Pt5In in Cmmm, (010) surface, 6.0 Å film by r2SCAN meta-GGA → calculated bandgap 0.0 eV
LaIrSb in No. 189, (10-10) facet, 19.4 Å film by HSE06 hybrid DFT (remark: doubtful: it includes the strain energy of another functional's geometry) → γ_surf 0.9 J m-2
Zn2SnGeAs4 in I-4, (100) surface, 14.4 Å film by r2SCAN meta-GGA → γ_surf 0.9 J m-2
zinc blende BP in No. 216, tellurium substitutional on boron, 1 in 27 by DFT-LDA (remark: doubtful) → total spin moment ms of the cell 0.000 Bohr magnetons, maximum site-projected spin moment 0.000 Bohr magnetons
Y3NiAl3 in No. 2 by TASK → N(E) within ~0.4 eV of EF 0.668 states/eV per atom
BaMg2Sn2 in No. 129, (100) facet, 7.3 Å film by r2SCAN meta-GGA → N(E) within ~0.2 eV of EF 0.351 states/eV per atom
Ga7P6As in No. 8, neutral missing phosphorus atom (site 6 of 6), 28-atom cell, from the pure elements by DFT (PBEsol) (remark: doubtful: it relaxed to a cell whose proportions differ from the given one's by over 8%) → defect formation energy 3.2 eV
LaPd4Sn2 in No. 140, (101) facet, 14.6 Å film by HISS (remark: doubtful: it includes the strain energy of another functional's geometry) → γ_surf 1.2 J m-2